AgBaO4P [Pnma, #62] by DFT-HSE06 => calculated VBM–CBM gap 3.6 eV